First-principles data

r2SCAN on r2SCAN+rVV10 geometries predicts that an O atom (bonded to O, and to Ir of the surface) of intact adsorbed O2 on Ir(111), with a quarter layer of O in fcc hollows (2×2) (coverage 0.98 per nm²) has an O Bader charge (ground state) of -0.35 e, a final-state Bader charge of O, including the core-hole charge of -0.28 e and a ΔN_Bader of the adsorbate (core-hole state minus ground state, overestimates charge transfer) of 0.83.
ωB97X-D3(BJ) gives gaseous TiClBr3⁺ (doublet, cation of: tribromochlorotitanium) a largest bromine–titanium–chlorine bond angle of 116 deg.
PBEsol predicts that the band of the bend of CH bonded to two C and Hf (the 5th highest in wavenumber of 5 such; 3 modes per cell) at the reacting site after the step N-H* + HfCp(NMe2)3 → N-Hf(C5H5)(NMe2)2* + HNMe2 on β-Si3N4(0001) with NH2 and NH coverages of 6.0 and 6.0 nm⁻² (cell area 1.5 nm²) (remark: not checked against measurements; the product may have lower forms) has an I_IR per cell (E ⊥ surface) of 24 km/mol.
HSE06 (partly with r2SCAN force constants) + T-matrix and Boltzmann transport gives Fe substituting for Al in w-AlN (charge state -1, 4 unpaired electrons, free-carrier scattering neglected, defect concentration 1 × 10²⁰ cm⁻³) (remark: the same calculation in r2SCAN missed its lab check on dopants that give free carriers; the defect's scattering is probably a little low; leaves out scattering by the defect's spin or reorientation) a ⟨τ_ph-def⁻¹⟩ at 2 THz of 2.5 ns⁻¹, a ⟨τ_ph-def⁻¹⟩ at 3 THz of 38 ns⁻¹, a ⟨τ_ph-def⁻¹⟩ at 4 THz of 26 ns⁻¹, a ⟨τ_ph-def⁻¹⟩ at 6 THz of 140 ns⁻¹, a ⟨τ_ph-def⁻¹⟩ at 8 THz of 90 ns⁻¹ and a ⟨τ_ph-def⁻¹⟩ at 12 THz of 95 ns⁻¹.
harmonic transition-state theory on RPBE//rev-vdW-DF2 predicts that splitting of chemisorbed SiBr3CH3 into adsorbed SiBr2CH3 and a bromine adatom on Si-terminated C54-type TiSi2(111) has a base-10 logarithm of the per-site reverse rate constant in s⁻¹ at 300 °C and unit coverages of 3.0 and a base-10 logarithm of the reactive sticking coefficient at 300 °C of -13.7.
harmonic transition-state theory on RPBE//rev-vdW-DF2 predicts that the elementary step Ta(CH3)2(ad) → Ta(CH3)(ad) + CH3(ad) on ε-TaN(10-11) terminated by N atoms has a base-10 logarithm of the forward reaction rate constant in s⁻¹ at 200 °C of 5.8, a base-10 logarithm of the forward reaction rate constant in s⁻¹ at 300 °C of 7.1, a base-10 logarithm of the forward reaction rate constant in s⁻¹ at 400 °C of 8.1 and a base-10 logarithm of the per-site reverse rate constant in s⁻¹ at 300 °C and unit coverages of 5.9.
PBEsol gives Si [Fd-3m] (under a constant hydrostatic pressure of 4 GPa, in tension along [111], other stresses relaxed, stress and strain counted from the hydrostatic state) a true stress σ at a tensile strain of 1% of 1.85 GPa, a true stress σ at a tensile strain of 2.5% of 4.58 GPa, a true stress σ at a tensile strain of 5% of 9.00 GPa, a true stress σ at a tensile strain of 7.5% of 13.1 GPa, a true stress σ at a tensile strain of 10% of 16.8 GPa and a true stress σ at a tensile strain of 12.5% of 20.0 GPa.
LAK on r2SCAN geometries predicts that an In atom (bonded to 5 O at 2.05 to 2.23 Å) in amorphous phase of In-Ga-Zn-O with 10:1:1 cation stoichiometry (sample 2, generated by quenching, no defect introduced) (remark: such values missed their lab check, which had only other elements; a learned potential made the glass) has a C_Q (e²qQ/h) of ¹¹⁵In of 261 MHz.
scalar-relativistic r2SCAN predicts that an isolated pair of neutral Ar and Cr atoms (lowest electronic state found) has a HOMO energy at 1.1 Å of -4.68 eV, a HOMO energy at 1.2 Å of -4.53 eV, a HOMO energy at 1.3 Å of -4.17 eV, a HOMO energy at 1.4 Å of -3.84 eV, a HOMO energy at 1.5 Å of -3.60 eV and a HOMO energy at 1.6 Å of -3.46 eV.
vdW-DF2 gives HfCl4 adsorbed on Ru(0001), with a quarter layer of O in hcp hollows (2×2) (coverage 0.99 per nm², intact) (remark: not checked against measurements) an electronic adsorption energy ΔE_ads, exothermic negative of -1.65 eV.
r2SCAN molecular dynamics gives a recoiling Si atom in SiGe [F-43m] (bonded to 4 Ge, 144-atom cell at 0 K, kicked about 3° off [-1-1-1], 68° from pointing at a bonded neighbour, on a line that passes 2.1 Å from the Ge atom 4.1 Å ahead, one trajectory after a recoil of 9.95 eV) a recoil atom displacement after 38.26 fs of 2.55 Å, a recoil atom displacement after 55.08 fs of 3.20 Å, a recoil atom displacement after 82.45 fs of 3.81 Å, a recoil atom displacement after 127.17 fs of 4.67 Å, a recoil atom displacement after 186.79 fs of 4.89 Å and a recoil atom displacement after 276.22 fs of 5.05 Å.
rev-vdW-DF2 predicts that Al adatom on free-standing 1L 1H-TaS2 with one V_Ta point defect (remark: the same calculation in r2SCAN+rVV10 missed its lab check) has a binding strength at the deepest site, measured from the isolated atom (positive if bound) of 6.90 eV, an E_TS − E_free atom for penetration through the sheet of -6.84 eV, a ΔE at the most stable site vs. bulk Al of -3.56 eV, an energy relative to bulk Al at the transition state for passing through of -3.50 eV, a most favourable site energy, adatom on the perfect sheet taken as zero of -3.47 eV and an energy difference between the penetration transition state and an adatom on the pristine sheet, positive if the transition state is higher of -3.41 eV.
r2SCAN+rVV10 gives a shorted capacitor of wurtzite ZnO (0001) between N-ended NbN(111) electrodes (8 cation planes thick, rock-salt NbN strained to fit the film, abrupt single-domain model, planes counted from the interface that the polarization points away from) (remark: not checked against measurements; an electrode reconstructed) a mean QTAIM charge of the cations in cation plane 7 of 1.27 e and a mean QTAIM charge of the cations in cation plane 8 of 1.25 e.
ωB97M-V//ωB97X-D3(BJ) gives the fragmentation of gaseous N2H⁺ to NH⁺ and a neutral N atom (parent molecule: diazenyl radical) (remark: not checked against measurements; a ground state's spin is unsure) a ΔE_diss(0 K) of 11.23 eV.
r2SCAN + Boltzmann transport with a constant mean free path predicts that cubic NaPd3O4 [Pm-3n, cubic] (at the r2SCAN equilibrium geometry) (remark: this method missed its lab check; the bands' parts of the mean Hall coefficient nearly cancel, so unequal scattering could change even its sign) has an apparent carrier conc. n_Hall at 295 K (from magnitude of avg. R_H) of 8.64 ×10²² cm⁻³ and a 295 K Hall mobility per nm of MFP of 0.339 cm² V⁻¹ s⁻¹.
r2SCAN ΔSCF gives Rh on In's site in bixbyite In2O3 [Ia-3] (charge 0, on the In site with 6 O at 2.18 Å, atom: In with 6 O at 2.14 to 2.22 Å, 3.3 Å from the defect) (remark: such values missed their lab check, which had only other elements) an In 3d core-level shift relative to the same site in the perfect crystal of -0.10 eV, an In 3d core-level shift with respect to the site-averaged pristine bulk value of -0.09 eV, an initial-state term of ΔE_B(In 3d) (defective minus perfect crystal, same site) of -0.05 eV and a ΔE_B(In 3d) due to final-state effects (vs. the same site in the pristine host) of -0.05 eV.
transition-state theory on rev-vdW-DF2//r2SCAN+rVV10 predicts that the reaction Hf(NMe2)4 → Hf(NMe2)3* + NMe2* (Hf(NMe2)4 = tetrakis(dimethylamido)hafnium) at a full inhibitor layer of acetylacetone (enol) (bound by Hacac → C5H7O2* + ½ H2; 2.7 per nm²) on bare (0001) face of cobalt (A = 1.47 nm², P = 10 Pa) (remark: not checked against measurements; a structure isn't fully relaxed; from a constrained structure, not a true saddle; with estimated vibrations) has a log10 of the surface reaction rate constant relative to the adsorbed state, k in s⁻¹, T = 250 °C of -26.4.
HSE06 on r2SCAN geometries predicts that an In atom (bonded to 5 O at 2.09 to 2.22 Å) in amorphous InGaZnO4 quenched at 3 K/ps (sample 7, generated by quenching, no defect introduced) (remark: such values missed their lab check, which had only other elements; a learned potential made the glass) has a C_Q (e²qQ/h) of ¹¹⁵In of 136 MHz.
r2SCAN predicts that tetragonal P42/nmc HfO2 with Sc substituting 6.25% of the cation sites and charge-compensating vacancies on 1.56% of the O sites (0% biaxial strain relative to the polar phase's (001) plane, lowest-energy orientation for this phase, one Hf30Sc2O63 SQS cell) (remark: the same calculation in r2SCAN+rVV10 missed its lab check; the tetragonal cell is distorted, and is tetragonal only on average) has a mean static k value at fixed strain of 28.1, an out-of-plane static permittivity at fixed strain, fourfold axis in plane of 33.0, a lowest principal low-frequency permittivity at constant strain, electronic plus ionic of 18.8, a middle principal static relative permittivity at fixed strain of 32.2 and a highest principal component of the static clamped-strain permittivity of 33.3.
PBEsol predicts that Al0.75Sc0.25N (wurtzite), La content 16.7% of cation sites ((0001) film, ε_xx = ε_yy = +2%, single SQS cell (Al28Sc12La8N48)) (remark: not checked against measurements) has a piezoelectrically stiffened longitudinal sound velocity along the c axis of 7.12 km/s.
rev-vdW-DF2 predicts that a layer of atomic O on the Al/Co-terminated CoAl(110) surface (10.3 O atoms/nm²) (remark: this method missed its lab check on pure metals; magnetic, but relaxed without spin) has a mean adsorption energy per O atom (O taken from gaseous H2O minus H2, negative if exothermic) of -0.94 eV.
rev-vdW-DF2 predicts that the loss of one H atom from adsorbed HCN to the Al/Sc-terminated Al3Sc(111) surface, leaving CN* and H* has a stretched C-H bond length in the TS geometry (bond breaking) of 1.49 Å, a ν‡ (magnitude of the imaginary frequency, fixed slab) of 883 1/cm, a net adsorbate charge at the transition state from Bader analysis of -1.91 e and a ΔZPE‡ (forward) of -0.14 eV.
ωB97X-D3(BJ) predicts that the product complex of the gas-phase silylation Rh(C2H4)2Cp + SiH4 → Rh(C2H4)2(SiH3) + CpH (singlet) has a hydrogen–carbon distance for the bond that the reaction forms of 1.10 Å and a Mayer bond order of the new H–C bond made by the reaction of 0.94.
CCSD(T)//PBE0-D3(BJ) predicts that the gas-phase reaction cyclo[C(CH3)CH2CH2CH2CH] → cyclo[C(CH3)CHCH2CH2CH] + H (remark: not checked against measurements) has a Δ_rH(298 K) of 357.0 kJ/mol.